First-principles data

Formula	Symmetry	Theory	Result
A15 HgTi3	-	r2SCAN meta-GGA	partial DOS of Ti 3d states at EF per eV and Ti atom 0.94; partial DOS of Hg 5d states at EF per eV and Hg atom 0.056
lanthanum platinum copper germanide La2PtCu3Ge4	No. 115	r2SCAN meta-GGA	partial DOS of La 5d states at EF per eV and La atom 0.44; partial DOS of La 4f states at EF per eV and La atom 0.076; partial DOS of Pt 5d states at EF per eV and Pt atom 0.35; partial DOS of Cu 3d states at EF per eV and Cu atom 0.11; partial DOS of Ge 4s states at EF per eV and Ge atom 0.039; partial DOS of Ge 4p states at EF per eV and Ge atom 0.31
uranium cobalt beryllium silicide U2Co3BeSi4	No. 115	r2SCAN meta-GGA	partial DOS of U 6d states at EF per eV and U atom 0.32; partial DOS of U 5f states at EF per eV and U atom 1.44; partial DOS of Co 3d states at EF per eV and Co atom 0.48; partial DOS of Si 3p states at EF per eV and Si atom 0.14
intermetallic ScCrMn	No. 38	r2SCAN meta-GGA	partial DOS of Sc 3d states at EF per eV and Sc atom 0.81; partial DOS of Cr 3d states at EF per eV and Cr atom 0.47; partial DOS of Mn 3d states at EF per eV and Mn atom 0.46
Sc3Ag2Ga	P4/mmm	r2SCAN meta-GGA	partial DOS of Sc 3d states at EF per eV and Sc atom 0.85; partial DOS of Ag 4d states at EF per eV and Ag atom 0.062; partial DOS of Ga 4s states at EF per eV and Ga atom 0.027; partial DOS of Ga 4p states at EF per eV and Ga atom 0.22
ScZr3P4	P2/c	r2SCAN meta-GGA	partial DOS of Sc 3d states at EF per eV and Sc atom 0.39; partial DOS of Zr 4d states at EF per eV and Zr atom 0.69; partial DOS of P 3p states at EF per eV and P atom 0.12
CsAgPb2Cl7	I-4m2	r²SCAN+rVV10	partial DOS of Ag 4d states at EF per eV and Ag atom 0.41; partial DOS of Pb 6s states at EF per eV and Pb atom 0.32; partial DOS of Pb 6p states at EF per eV and Pb atom 0.044; partial DOS of Cl 3p states at EF per eV and Cl atom 0.30
barium rhodium titanium oxide Ba4RhTi3O12	No. 156	r2SCAN meta-GGA	partial DOS of Ba 5d states at EF per eV and Ba atom 0.025; partial DOS of Rh 4d states at EF per eV and Rh atom 2.10; partial DOS of Ti 3d states at EF per eV and Ti atom 0.028; partial DOS of O 2p states at EF per eV and O atom 0.15